Calculated properties

* the aqueous oxidation of the Si-Si bond of Si(SiH3)(PH2)(OH)-SiH3 (a cluster model of silicon with phosphorus) by peracetic acid, 3 further explicit waters, etchant at 1 mol/L, multistep oxidation: r2SCAN-D4/SMD//B3LYP-D4 (remark: this method missed its lab check; the change with temperature is unreliable) log10 of the per-bond transition state theory rate in s⁻¹ at 80 °C in 1 M etchant 1.3
* aqueous cleavage of the Si-O bond of Si(OH)3-OAl(OH)3⁻ (a cluster model of a silicate of Al) by OH⁻, 3 additional explicit water molecules, 1 M etchant, associative mechanism: LC-ωPBE-D3(BJ)/SMD//B3LYP-D4 (remark: this method missed its lab check; the change with temperature is unreliable; continuum solvation is poor at so high a charge; the metal has fewer neighbors than in many solids, so may react far more easily than its film; the metal may hold too few waters; forms with a further bridge, which can be much lower, were left out) log10 of the per-bond transition state theory rate in s⁻¹ at 80 °C in 1 M etchant -1.1
* H₃PO₄-induced splitting of the Si–N bond in a water-solvated silicon nitride cluster (Si(NH₂)(OH)₂-N(SiH₃)₂), 3 additional explicit water molecules, 1 M etchant, associative mechanism: r2SCAN-D4/SMD//B3LYP-D4 (remark: this method missed its lab check; the change with temperature is unreliable; probably overstates the barrier, as another protonated group would leave first; ωB97M-V's Si-N barriers are far below those from measured etch rates) log10 of the per-bond transition state theory rate in s⁻¹ at 80 °C in 1 M etchant 7.4, log10 of the per-bond transition state theory rate in s⁻¹ at 160 °C in 1 M etchant 7.9
* the aqueous cleavage of the Si-O bond of Si(OSiH3)(OH)F-OSiH3 (a cluster model of SiO2) by water (helped by H3PO4), 3 further explicit waters, etchant at 1 mol/L, associative path: r2SCAN-D4/SMD//B3LYP-D4 (remark: this method missed its lab check; the change with temperature is unreliable) log10 of the per-bond transition state theory rate in s⁻¹ at 80 °C in 1 M etchant 2.3, log10 of the per-bond transition state theory rate in s⁻¹ at 160 °C in 1 M etchant 2.2
* the aqueous oxidation of the Si-Si bond of SiH2(OH)-SiH2BH3⁻ (a cluster model of boron-doped silicon) by H2O2, 3 further explicit waters, etchant at 1 mol/L, multistep oxidation: LC-ωPBE-D3(BJ)/SMD//B3LYP-D4 (remark: this method missed its lab check; the change with temperature is unreliable) log10 of the per-bond transition state theory rate in s⁻¹ at 80 °C in 1 M etchant -10.3
* the aqueous cleavage of the Si-O bond of Si(OH)3-OCH3 (a cluster model of deposited SiO2) by OH⁻, 3 further explicit waters, etchant at 1 mol/L, associative path: DLPNO-CCSD(T)/CBS//B3LYP-D4 plus ωB97M-V/SMD solvation (remark: this method missed its lab check; the change with temperature is unreliable) log10 of the per-bond transition state theory rate in s⁻¹ at 80 °C in 1 M etchant 4.9
* Ge–Ge bond-breaking reaction between water and GeH(SiH₃)₂-GeH₃ (a cluster representing SiGe) under aqueous conditions, 3 additional explicit water molecules, pure water, direct pathway without an adduct: r2SCAN-D4/SMD//B3LYP-D4 (remark: this method missed its lab check; the change with temperature is unreliable; ωB97M-V's barriers for Ge and SiGe are far above those from measured etch rates) log10 of the reaction rate per bond in 1/s from the Eyring equation for pure water at 80 °C -15.2, log10 of the reaction rate per bond in 1/s from the Eyring equation for pure water at 160 °C -11.4
* rupture of the Si–N linkage of Si(OH)₃–NHSiH₃ (a molecular model of silicon nitride) by H₃PO₄ and H₃O⁺ acting together in water, 1 M pre-complexed etchant, +3 explicit H2O, associative route: ωB97M-V/C-PCM//B3LYP-D4 (remark: this method missed its lab check; the change with temperature is unreliable; ωB97M-V's Si-N barriers are far below those from measured etch rates) log10(k_Eyring/s⁻¹) per bond at 80 °C with 1 mol/L pre-associated etchant 6.5, log10(k_Eyring/s⁻¹) per bond at 160 °C with 1 mol/L pre-associated etchant 5.7
* the aqueous oxidation of the Si-Ge bond of Si(GeH3)(OH)2-GeH3 (a cluster model of SiGe) by H2O2 with HCl, 3 further explicit waters, etchant at 1 mol/L, its parts already together, multistep oxidation: ωB97M-V/C-PCM//B3LYP-D4 (remark: this method missed its lab check; the change with temperature is unreliable; ωB97M-V's barriers for Ge and SiGe are far above those from measured etch rates) log10(k_Eyring/s⁻¹) per bond at 80 °C with 1 mol/L pre-associated etchant -2.8
* the aqueous cleavage of the Si-N bond of SiF3-N(SiH3)2 (a cluster model of silicon nitride) by HF2⁻, 3 further explicit waters, etchant at 1 mol/L, associative path: ωB97M-V/C-PCM//B3LYP-D4 (remark: this method missed its lab check; the change with temperature is unreliable; ωB97M-V's Si-N barriers are far below those from measured etch rates) log10 of the per-bond transition state theory rate in s⁻¹ at 80 °C in 1 M etchant 6.7
* the aqueous cleavage of the Si-F bond of Si(OH)2F-F by water, 3 further explicit waters, in pure water, associative path: r2SCAN-D4/SMD//B3LYP-D4 (remark: this method missed its lab check; the change with temperature is unreliable) log10 of the reaction rate per bond in 1/s from the Eyring equation for pure water at 80 °C 6.0, log10 of the reaction rate per bond in 1/s from the Eyring equation for pure water at 160 °C 5.7
* the aqueous cleavage of the Si-O bond of Si(NH2)2(OH)-OSiH3 (a cluster model of silicon oxynitride) by HF with H3O⁺, 3 further explicit waters, etchant at 1 mol/L, its parts already together, associative path: PBE0-D3(BJ)/SMD//B3LYP-D4 (remark: this method missed its lab check; the change with temperature is unreliable; probably overstates the barrier, as another protonated group would leave first) log10(k_Eyring/s⁻¹) per bond at 80 °C with 1 mol/L pre-associated etchant 6.9
* wet-chemical oxidation of the Ge–Ge bond in the germanium model Ge(OH)₃-GeH₃ with aqueous H₂O₂ as the oxidant, stepwise oxidation mechanism, 3 additional explicit waters, etchant concentration 1 mol/L: PBE0-D3(BJ)/SMD//B3LYP-D4 (remark: this method missed its lab check; the change with temperature is unreliable; ωB97M-V's barriers for Ge and SiGe are far above those from measured etch rates) log10 of the per-bond transition state theory rate in s⁻¹ at 80 °C in 1 M etchant -5.1
* the aqueous cleavage of the Ge-Si bond of Ge(GeH3)2(OH)-SiH3 (a cluster model of SiGe) by HF2⁻, 3 further explicit waters, etchant at 1 mol/L, direct path with no adduct: ωB97M-V/C-PCM//B3LYP-D4 (remark: this method missed its lab check; the change with temperature is unreliable; ωB97M-V's barriers for Ge and SiGe are far above those from measured etch rates) log10 of the per-bond transition state theory rate in s⁻¹ at 80 °C in 1 M etchant -10.4
* HF-induced splitting of the Si–N bond in a water-solvated silicon nitride cluster (SiF₃-N(SiH₃)₂), 3 additional explicit water molecules, 1 M etchant, associative mechanism: DLPNO-CCSD(T)/CBS//B3LYP-D4 plus ωB97M-V/SMD solvation (remark: this method missed its lab check; the change with temperature is unreliable; ωB97M-V's Si-N barriers are far below those from measured etch rates) log10 of the per-bond transition state theory rate in s⁻¹ at 80 °C in 1 M etchant 4.5
* Si–C bond cleavage in the SiC or SiCO cluster model Si(OH)₃-CH(SiH₃)₂ by F⁻ in aqueous solution, 3 additional explicit water molecules, 1 M etchant, associative mechanism: PBE0-D3(BJ)/SMD//B3LYP-D4 (remark: this method missed its lab check; the change with temperature is unreliable) log10 of the per-bond transition state theory rate in s⁻¹ at 80 °C in 1 M etchant -4.5
* the aqueous cleavage of the B-O bond of B(OH)F-OSi(OH)3 (a cluster model of borosilicate glass) by HF, 3 further explicit waters, etchant at 1 mol/L, associative path: DLPNO-CCSD(T)/CBS//B3LYP-D4 plus ωB97M-V/SMD solvation (remark: this method missed its lab check; the change with temperature is unreliable) log10 of the per-bond transition state theory rate in s⁻¹ at 80 °C in 1 M etchant 4.9
* OH⁻-mediated Si–N bond breaking in the SiF₃-NHSi(OH)₃ cluster model of silicon nitride in water, 3 additional explicit water molecules, 1 M etchant, associative mechanism: PBE0-D3(BJ)/SMD//B3LYP-D4 (remark: this method missed its lab check; the change with temperature is unreliable; ωB97M-V's Si-N barriers are far below those from measured etch rates) log10 of the per-bond transition state theory rate in s⁻¹ at 80 °C in 1 M etchant 3.5
* Si-H oxidation of Si(OH)₂F-H by HO₂⁻(aq), stepwise oxidation mechanism, 3 additional explicit waters, etchant concentration 1 mol/L: PBE0-D3(BJ)/SMD//B3LYP-D4 (remark: this method missed its lab check; the change with temperature is unreliable) log10 of the per-bond transition state theory rate in s⁻¹ at 80 °C in 1 M etchant 4.5
* NH₃-aided aqueous reaction of water with the SiGe model cluster Si(GeH₃)(OH)₂-GeH₃ that breaks the Si–Ge bond, 3 additional explicit water molecules, 1 M etchant, associative mechanism: PBE0-D3(BJ)/SMD//B3LYP-D4 (remark: this method missed its lab check; the change with temperature is unreliable; ωB97M-V's barriers for Ge and SiGe are far above those from measured etch rates) log10 of the per-bond transition state theory rate in s⁻¹ at 80 °C in 1 M etchant 2.8
* Ge–Si bond cleavage in Ge(OH)₃-SiH₃ (a cluster model of SiGe) by HF₂⁻ in aqueous solution, 3 additional explicit water molecules, 1 M etchant, associative mechanism: ωB97M-V/C-PCM//B3LYP-D4 (remark: this method missed its lab check; the change with temperature is unreliable; ωB97M-V's barriers for Ge and SiGe are far above those from measured etch rates) log10 of the per-bond transition state theory rate in s⁻¹ at 80 °C in 1 M etchant -12.1
* aqueous oxidation of the Si-Si bond of Si(SiH3)F2-SiH3 (a cluster model of silicon) by H2O2 with F⁻, +3 explicit H2O, [preassociated etchant] = 1 M, stepwise oxidation: PBE0-D3(BJ)/SMD//B3LYP-D4 (remark: this method missed its lab check; the change with temperature is unreliable) log10(k_Eyring/s⁻¹) per bond at 80 °C with 1 mol/L pre-associated etchant 7.6
* Si–Si bond rupture in aqueous medium with OH⁻ as the etching species (silicon represented by the cluster SiHF₂–SiH₃), 3 additional explicit water molecules, 1 M etchant, associative mechanism: ωB97M-V/C-PCM//B3LYP-D4 (remark: this method missed its lab check; the change with temperature is unreliable) log10 of the per-bond transition state theory rate in s⁻¹ at 80 °C in 1 M etchant 6.1
* Al–O bond cleavage in Al(OH)₂(H₂O)-OAl(OH)₂(H₂O) (Al₂O₃ cluster model) by acetic acid in aqueous solution, 1 M etchant, 3 more waters treated explicitly, bond from the metal to the incoming group forms first: LC-ωPBE-D3(BJ)/SMD//B3LYP-D4 (remark: this method missed its lab check; the change with temperature is unreliable; the metal has fewer neighbors than in many solids, so may react far more easily than its film; the metal may hold too few waters; ωB97M-V's barriers on metals are below measured ones; forms with a further bridge, which can be much lower, were left out) log10 of the per-bond transition state theory rate in s⁻¹ at 80 °C in 1 M etchant 4.6